First-principles data

According to ωB97M-V/SMD//B3LYP-D4, the third transition state in the aqueous cleavage of the Si-Si bond of SiH2(OH)-SiH2SiH3 (a cluster model of silicon) by HF (3 further explicit waters, etchant at 1 mol/L, associative path; at this point: H transfer) has an intrinsic atomic orbital (IAO) charge on the Si center of 1.44 e and an intrinsic atomic orbital (IAO) charge of the departing silicon of -0.21 e.
According to ωB97M-V/SMD//B3LYP-D4, the fourth transition state in the aqueous cleavage of the Si-Si bond of SiH2(OH)-SiF3 (a cluster model of silicon) by F⁻ (3 further explicit waters, etchant at 1 mol/L, associative path; at this point: Si-O forms and H transfer) has an intrinsic atomic orbital (IAO) charge on the Si center of 1.40 e and an intrinsic atomic orbital (IAO) charge of the departing silicon of 1.37 e.
According to ωB97M-V/SMD//B3LYP-D4, the second transition state in the aqueous cleavage of the Si-H bond of Si(SiH3)(SnH3)(OH)-H (a cluster model of SiGeSn) by OH⁻ (3 further explicit waters, etchant at 1 mol/L, associative path; at this point: Si-H breaks) has an intrinsic atomic orbital (IAO) charge on the Si center of 1.02 e and an intrinsic atomic orbital (IAO) charge of the departing hydrogen of -0.64 e.
According to ωB97M-V/SMD//B3LYP-D4, the third intermediate in the aqueous cleavage of the Si-Sn bond of SiH3-SnH3 (a cluster model of SiGeSn) by F⁻ (3 further explicit waters, etchant at 1 mol/L, associative path; at this point: with the bond broken and a new group on the center) has an intrinsic atomic orbital (IAO) charge on the Si center of 1.06 e and an intrinsic atomic orbital (IAO) charge of the departing tin of -0.16 e.
According to ωB97M-V/SMD//B3LYP-D4, the third transition state in the aqueous cleavage of the Si-Si bond of Si(OH)-Si across the dimer of a nine-atom cage cut from Si(100) and capped with H (a cluster model of silicon) by HF (3 further explicit waters, etchant at 1 mol/L, associative path; at this point: 2 H transfers) has an intrinsic atomic orbital (IAO) charge on the Si center of 1.15 e and an intrinsic atomic orbital (IAO) charge of the departing silicon of -0.23 e.
According to ωB97M-V/SMD//B3LYP-D4, the second transition state in the aqueous cleavage of the Si-Si bond of SiH-Si under the dimer of a nine-atom cage cut from Si(100) and capped with H (a cluster model of silicon) by water (3 further explicit waters, in pure water, direct path with no adduct; at this point: 2 H transfers) has an intrinsic atomic orbital (IAO) charge on the Si center of 0.70 e and an intrinsic atomic orbital (IAO) charge of the departing silicon of -0.10 e.
According to ωB97M-V/SMD//B3LYP-D4, intermediate IM2 in the attack of HF on Si(GeH3)2(OH)-GeH3 (a molecular model of SiGe) leading to Si–Ge cleavage in water (3 further explicit waters, etchant at 1 mol/L, associative path; at this point: with the bond broken and a new group on the center) has an intrinsic atomic orbital (IAO) charge on the Si center of 1.17 e, an intrinsic atomic orbital (IAO) charge of the departing germanium of -0.33 e and a WBI of the newly formed Si–F bond of 0.60.
At the ωB97M-V/SMD//B3LYP-D4 level, the third transition state in the aqueous cleavage of the Si-Si bond of Si(OH)-Si across the dimer of a nine-atom cage cut from Si(100) and capped with H (a cluster model of silicon) by F⁻ (3 further explicit waters, etchant at 1 mol/L, associative path; at this point: H transfer) shows an intrinsic atomic orbital (IAO) charge on the Si center of 1.15 e and an intrinsic atomic orbital (IAO) charge of the departing silicon of -0.21 e.
According to ωB97M-V/SMD//B3LYP-D4, the third transition state for cleavage of the Si–Ge bond in the SiGe cluster model SiH2(OH)-GeH3 by OH⁻ in aqueous solution (3 further explicit waters, etchant at 1 mol/L, associative path; at this point: H transfer) has an intrinsic atomic orbital (IAO) charge on the Si center of 1.35 e and an intrinsic atomic orbital (IAO) charge of the departing germanium of -0.08 e.
At the ωB97M-V/SMD//B3LYP-D4 level, the second intermediate in the aqueous cleavage of the Si-Si bond of Si(SiH3)(PH2)(OH)-SiH3 (a cluster model of silicon with phosphorus) by F⁻ (3 further explicit waters, etchant at 1 mol/L, associative path; at this point: with the bond broken and a new group on the center) shows an intrinsic atomic orbital (IAO) charge on the Si center of 1.23 e, an intrinsic atomic orbital (IAO) charge of the departing silicon of -0.24 e and a WBI of the newly formed Si–F bond of 0.59.
At the ωB97M-V/SMD//B3LYP-D4 level, the second intermediate in the aqueous cleavage of the Si-Si bond of SiH2(OH)-SiH2BH3⁻ (a cluster model of boron-doped silicon) by OH⁻ (3 further explicit waters, etchant at 1 mol/L, associative path; at this point: with the bond broken and a new group on the center) (remark: continuum solvation is poor at so high a charge) shows an intrinsic atomic orbital (IAO) charge on the Si center of 1.36 e and an intrinsic atomic orbital (IAO) charge of the departing silicon of -0.26 e.
According to ωB97M-V/SMD//B3LYP-D4, the third transition state in the aqueous cleavage of the Si-Ge bond of SiH2(OH)-Ge(SiH3)3 (a cluster model of SiGe) by HF (3 further explicit waters, etchant at 1 mol/L, associative path; at this point: H transfer) has an intrinsic atomic orbital (IAO) charge on the Si center of 1.45 e and an intrinsic atomic orbital (IAO) charge of the departing germanium of -0.47 e.